{"formula": "boron nitride", "sg": "F-43m, no. 216", "case": "C substitutional on B (CB), charge -1, C relaxed off the site", "xc": "r2SCAN", "d(C–N) for the 4th closest N atom among the neighbours of C and of its initial site [Å]": 2.37, "C–N stretching force constant for the 4th nearest N among the neighbors of C and of its initial site [eV/Å²]": 1.3}